First-principles data

* Br4 K1 Li3 (Pm-3m, #221): PBEsol (remark: doubtful: the cell and its end members may not have kept one structure) mixing enthalpy with respect to Fm-3m LiBr and Fm-3m KBr 124.8 meV/atom